| formula | system | theory | remark | free-surface segregation energy from an interstitial site in bulk CuAl2 (negative if bound) (solute on the TaN fracture surface) [eV] |
|---|---|---|---|---|
| interstitial O at the coincidence interface of Al-terminated θ-CuAl2(001) with N-terminated WC-type TaN(0001) | one solute atom per 1.08 nm², matched at 3:15 surface cells, rotated by 15°, TaN strained by 0.1% and -3.7% | DFT-r2SCAN | not checked against measurements; an idealized interface, with no sites tried inside the TaN; the fracture surfaces are metastable; the host has moments that may be an artifact; the conductor would break within itself first | 0.73 |